* cubic mercury(II) fluoride, gap: HSE06: the Bethe-Salpeter equation (on r2SCAN's bands) binding energy of the lowest singlet exciton by the Bethe-Salpeter equation 0.392 eV, height of the lowest singlet exciton above the lowest triplet 58.3 meV
* sodium beryllium phosphide NaBeP (P4/nmm), gap: HSE06: the Bethe-Salpeter equation (on r2SCAN's bands) binding energy of the lowest singlet exciton by the Bethe-Salpeter equation 0.185 eV, separation of the lowest singlet from the first that isn't dark 78 meV, height of the lowest singlet exciton above the lowest triplet 20.4 meV
* vacancy-ordered double perovskite cesium hexabromotitanate: the Bethe-Salpeter equation (on r2SCAN's bands) binding energy of the lowest singlet exciton by the Bethe-Salpeter equation 1.447 eV, height of the first bright exciton above the lowest singlet 403 meV, total oscillator strength of the first bright exciton 0.78 per nm³, best-polarised oscillator strength of the first bright exciton 0.8 per nm³, height of the lowest singlet exciton above the lowest triplet 155.5 meV
* hafnium tungstate (C2/c): the Bethe-Salpeter equation (on r2SCAN's bands) binding energy of the lowest singlet exciton by the Bethe-Salpeter equation 1.128 eV, height of the first bright exciton above the lowest singlet 90 meV, separation of the lowest singlet from the first that isn't dark 1 meV, total oscillator strength of the first bright exciton 0.16 per nm³, best-polarised oscillator strength of the first bright exciton 0.5 per nm³, height of the lowest singlet exciton above the lowest triplet 343.2 meV
* cristobalite-like boron orthophosphate, gap: HSE06: the Bethe-Salpeter equation (on r2SCAN's bands) binding energy of the lowest singlet exciton by the Bethe-Salpeter equation 1.386 eV, height of the first bright exciton above the lowest singlet 676 meV, height of the lowest singlet exciton above the lowest triplet 457.4 meV
* Th2GeO6 (Ccce): the Bethe-Salpeter equation (on r2SCAN's bands) binding energy of the lowest singlet exciton by the Bethe-Salpeter equation 0.674 eV, height of the first bright exciton above the lowest singlet 85 meV, separation of the lowest singlet from the first that isn't dark 75 meV, total oscillator strength of the first bright exciton 0.11 per nm³, best-polarised oscillator strength of the first bright exciton 0.3 per nm³, height of the lowest singlet exciton above the lowest triplet 93.2 meV
* caesium selenide (Pbca), gap: HSE06: the Bethe-Salpeter equation (on r2SCAN's bands) binding energy of the lowest singlet exciton by the Bethe-Salpeter equation 0.393 eV, height of the first bright exciton above the lowest singlet 50 meV, separation of the lowest singlet from the first that isn't dark 47 meV
* potassium magnesium indium chloride KMg2InCl6 (Pmn21): the Bethe-Salpeter equation (on r2SCAN's bands) binding energy of the lowest singlet exciton by the Bethe-Salpeter equation 0.730 eV, height of the first bright exciton above the lowest singlet 0.000 meV, separation of the lowest singlet from the first that isn't dark 0.000 meV, total oscillator strength of the first bright exciton 1.67 per nm³, best-polarised oscillator strength of the first bright exciton 5.0 per nm³, height of the lowest singlet exciton above the lowest triplet 1179.8 meV
* berlinite (aluminum orthophosphate): the Bethe-Salpeter equation (on r2SCAN's bands) binding energy of the lowest singlet exciton by the Bethe-Salpeter equation 1.198 eV, height of the first bright exciton above the lowest singlet 1083 meV, separation of the lowest singlet from the first that isn't dark 59 meV, total oscillator strength of the first bright exciton 0.21 per nm³, best-polarised oscillator strength of the first bright exciton 0.6 per nm³, height of the lowest singlet exciton above the lowest triplet 198.7 meV
* HeCs2SiF6 (Fm-3m): the Bethe-Salpeter equation (on r2SCAN's bands) binding energy of the lowest singlet exciton by the Bethe-Salpeter equation 1.914 eV, height of the first bright exciton above the lowest singlet 507 meV, total oscillator strength of the first bright exciton 14.11 per nm³, best-polarised oscillator strength of the first bright exciton 14.1 per nm³, height of the lowest singlet exciton above the lowest triplet 267.6 meV
* cesium indium oxide CsInO2 (P4/nmm), gap: HSE06: the Bethe-Salpeter equation (on r2SCAN's bands) binding energy of the lowest singlet exciton by the Bethe-Salpeter equation 0.385 eV, height of the first bright exciton above the lowest singlet 88 meV, total oscillator strength of the first bright exciton 0.44 per nm³, best-polarised oscillator strength of the first bright exciton 0.7 per nm³, height of the lowest singlet exciton above the lowest triplet 58.0 meV
* CsNaTl2Be2F8 (P-3m1): the Bethe-Salpeter equation (on r2SCAN's bands) binding energy of the lowest singlet exciton by the Bethe-Salpeter equation 1.443 eV, height of the first bright exciton above the lowest singlet 19 meV, total oscillator strength of the first bright exciton 11.16 per nm³, best-polarised oscillator strength of the first bright exciton 16.7 per nm³, height of the lowest singlet exciton above the lowest triplet 1193.6 meV
* Sr2GaTaO6 (I4/m): the Bethe-Salpeter equation (on r2SCAN's bands) binding energy of the lowest singlet exciton by the Bethe-Salpeter equation 0.985 eV, height of the first bright exciton above the lowest singlet 564 meV, total oscillator strength of the first bright exciton 0.99 per nm³, best-polarised oscillator strength of the first bright exciton 3.0 per nm³, height of the lowest singlet exciton above the lowest triplet 263.3 meV
* LiCaAlF6 (R3): the Bethe-Salpeter equation (on r2SCAN's bands) binding energy of the lowest singlet exciton by the Bethe-Salpeter equation 1.795 eV, height of the first bright exciton above the lowest singlet 0.000 meV, total oscillator strength of the first bright exciton 0.50 per nm³, best-polarised oscillator strength of the first bright exciton 0.8 per nm³, height of the lowest singlet exciton above the lowest triplet 182.9 meV
* lithium tetrafluoroaurate (C2/m): the Bethe-Salpeter equation (on r2SCAN's bands) binding energy of the lowest singlet exciton by the Bethe-Salpeter equation 3.739 eV, height of the lowest singlet exciton above the lowest triplet 476.4 meV
* Ba2ZrGeO6 (Fm-3m), gap: HSE06: the Bethe-Salpeter equation (on r2SCAN's bands) binding energy of the lowest singlet exciton by the Bethe-Salpeter equation 0.646 eV, separation of the lowest singlet from the first that isn't dark 513 meV, height of the lowest singlet exciton above the lowest triplet 160.5 meV
* potassium sodium lutetium oxide KNaLu2O4 (R-3m): the Bethe-Salpeter equation (on r2SCAN's bands) binding energy of the lowest singlet exciton by the Bethe-Salpeter equation 0.472 eV, height of the first bright exciton above the lowest singlet 0.000 meV, separation of the lowest singlet from the first that isn't dark 0.000 meV, total oscillator strength of the first bright exciton 2.78 per nm³, best-polarised oscillator strength of the first bright exciton 4.2 per nm³
* cubic magnesium fluorozirconate: the Bethe-Salpeter equation (on r2SCAN's bands) binding energy of the lowest singlet exciton by the Bethe-Salpeter equation 3.702 eV, separation of the lowest singlet from the first that isn't dark 828 meV, height of the lowest singlet exciton above the lowest triplet 317.1 meV
* Ba3Si2B6O16 (P-1): the Bethe-Salpeter equation (on r2SCAN's bands) binding energy of the lowest singlet exciton by the Bethe-Salpeter equation 1.719 eV, height of the first bright exciton above the lowest singlet 624 meV, separation of the lowest singlet from the first that isn't dark 624 meV, total oscillator strength of the first bright exciton 0.44 per nm³, best-polarised oscillator strength of the first bright exciton 1.3 per nm³, height of the lowest singlet exciton above the lowest triplet 151.8 meV
* scandium trifluoride (Pm-3m), gap: G0W0: the Bethe-Salpeter equation (on r2SCAN's bands) binding energy of the lowest singlet exciton by the Bethe-Salpeter equation 2.832 eV, height of the first bright exciton above the lowest singlet 92 meV, total oscillator strength of the first bright exciton 13.97 per nm³, best-polarised oscillator strength of the first bright exciton 14.0 per nm³, height of the lowest singlet exciton above the lowest triplet 140.1 meV
* forsterite (dimagnesium silicate), gap: G0W0: the Bethe-Salpeter equation (on r2SCAN's bands) binding energy of the lowest singlet exciton by the Bethe-Salpeter equation 0.751 eV, height of the first bright exciton above the lowest singlet 500 meV, separation of the lowest singlet from the first that isn't dark 500 meV, height of the lowest singlet exciton above the lowest triplet 100.4 meV
* MgSiF6 (P312): the Bethe-Salpeter equation (on r2SCAN's bands) binding energy of the lowest singlet exciton by the Bethe-Salpeter equation 1.876 eV, height of the first bright exciton above the lowest singlet 0.000 meV, separation of the lowest singlet from the first that isn't dark 0.000 meV, total oscillator strength of the first bright exciton 0.13 per nm³, best-polarised oscillator strength of the first bright exciton 0.2 per nm³, height of the lowest singlet exciton above the lowest triplet 336.6 meV
* lead aluminate (Ama2), gap: HSE06: the Bethe-Salpeter equation (on r2SCAN's bands) binding energy of the lowest singlet exciton by the Bethe-Salpeter equation 0.696 eV, height of the first bright exciton above the lowest singlet 0.000 meV, height of the lowest singlet exciton above the lowest triplet 479.3 meV
* barium diselenide (P63/mmc): the Bethe-Salpeter equation (on r2SCAN's bands) binding energy of the lowest singlet exciton by the Bethe-Salpeter equation 0.894 eV, height of the lowest singlet exciton above the lowest triplet 478.2 meV